- gaseous BFBr2⁻, doublet, anion of: dibromofluoroborane: ωB97X-D3(BJ) R_B–F 1.369 angstrom, B–Br distance (center to ligand) 2.063 angstrom, Br-B-Br bond angle 110 °, ∠Br–B–F 111 °
- intermediate in the gas-phase ligand-exchange reaction IrF6 + BCl3 → IrClF5 + BCl2F, quartet, whose only reacting bonds are the old Ir-F and the new B-F: ωB97X-D3(BJ) B-F internuclear distance for the bond formed in going from reactants to products 1.53 angstrom, boron-fluorine bond order from Mayer analysis for the bond that the reaction forms 0.73
- second transition state in the aqueous cleavage of the B-F bond of [B(OH)2F-F]⁻ by acid hydrolysis with H3O⁺, 3 further explicit waters, etchant at 1 mol/L, dissociative path; at this point: B-O forms: B3LYP-D4/C-PCM length of the B–F bond to the leaving group 4.840 angstrom, imaginary frequency (absolute value) 162 cm^-1, B···O distance for the bond being formed 2.094 angstrom, angle between the incoming and leaving groups at the reaction center 61 °
- intermediate in the gas-phase ligand-exchange reaction WF6 + BCl3 → WClF5 + BCl2F, S = 0, new bonds formed and old bonds not yet broken: ωB97X-D3(BJ) B-F internuclear distance for the bond formed in going from reactants to products 1.48 angstrom, boron-fluorine bond order from Mayer analysis for the bond that the reaction forms 0.74